DFT results

TaNbN2 [Imm2], +1% uniaxial strain along [001] by DFT (PBE) -> longest Nb bond length in the first coordination shell 2.245 angstrom, average transverse strain -0.210 %